First-principles data

r²SCAN+D3(BJ) predicts that ScAlWO6 (P-31c) (remark: doubtful) has an electron band mass of 1.13 mₑ.
AM05 gives In2Au4PBi (I4/mmm) (remark: doubtful) a mean density of states in a window of roughly ±0.2 eV centred on E_F of 0.493 states/eV per atom.
optB88-vdW gives ordered Mg0.8Zn0.2S0.4Te0.2Se0.4 (Cm) a calculated energy gap of 1.64 eV.
r²SCAN+rVV10 predicts that Ta4CuAgAl6 (C2/m) has a ΔH_f of -0.20 eV atom⁻¹.
GGA-PBEsol gives VNbMoP3 (R3) a mean density of states in a window of roughly ±0.4 eV centred on E_F of 0.458 states/eV per atom.
GGA-PBEsol predicts that B3 BeTe ([110], [001] shear strain component = +2.25%) has a total energy per atom referenced to zero strain of 1.754 meV/atom and a σ_shear of 1.132 GPa.
r2SCAN meta-GGA predicts that TiGe (Pnma) (remark: doubtful) has a λ of 0.108 and an electron mean free path at 300 K of 15.29 nm.
GGA-PBEsol gives Na2HOCl (P2_1/m) a highest zone-center phonon frequency of the computed cell of 3624 1/cm.